Calculated properties

Compound & Case & Method & Remark & ¹¹⁵In quadrupolar coupling constant C_Q [MHz] \\
\hline
low-density a-InGaZnO$_4$ (ρ = 5.53 g/cm³) & In atom (bonded to 5 O and 1 H; to 6 O without the defect; 1.80 Å from the defect) at an O vacancy holding one H (charge -1; as H on metal; the missing O was bonded to 2 In, 1 Ga and 1 Zn; nearest metals Zn at 1.6 Å, In at 2.0 Å, In at 2.7 Å, Ga at 3.3 Å and Zn at 3.4 Å) & LAK on r²SCAN geometries & such values missed their lab check, which had only other elements; a learned potential made the glass; metals trap two of the electrons, and in HSE06 such forms are almost never as stable as charge +1; includes a lasting rearrangement of the glass & -294 \\